First-principles data

Within HSE06 on r2SCAN geometries, an O atom (bonded to 2 In, 1 Ga and 1 Zn at 1.83 to 2.40 Å) in amorphous InGaZnO₄ quenched at 270 K/ps (quenched sample no. 6, free of defects) (remark: such values missed their lab check; a learned potential made the glass) is found to have a ¹⁷O quadrupolar coupling constant C_Q of 2.56 MHz.